r²SCAN+rVV10 gives a t-ZrO2 (101) slab in vacuum (P42/nmc, 8 cation layers) (planes indexed using lattice constants 3.6, 3.6, 5.2 Å, after adsorption of 4 H2O on each face of the 45 Å² cell) (remark: not checked against measurements; sensitive to the arrangement of H; the k-mesh can miss a band edge) a mean electron affinity χ of the two faces, referenced to the bulk conduction band minimum of 1.29 eV.

one-shot HSE06 on r²SCAN+rVV10 orbitals and geometries gives a t-HfO2 (110) slab in vacuum (P42/nmc, 4 cation layers) (Miller indices based on a 3.6 × 3.6 × 5.2 Å unit cell, in-plane lattice constants relaxed with symmetry imposed, areas taken before relaxation, unpassivated) (remark: not checked against measurements; keeps its phase only while its symmetry is held; the k-mesh can miss a band edge) a mean electron affinity χ of the two faces, referenced to the bulk conduction band minimum of 2.81 eV.

r²SCAN+rVV10 gives a t-Hf0.5Zr0.5O2 (001) slab in vacuum (P42/nmc, 6 cation layers) (indexing cell 3.6 × 3.6 × 5.2 Å, alternate-plane Hf/Zr order, adsorbate per face: 2 O as peroxide per 26 Å²) (remark: not checked against measurements; the k-mesh can miss a band edge) a mean electron affinity χ of the two faces, referenced to the bulk conduction band minimum of 4.59 eV.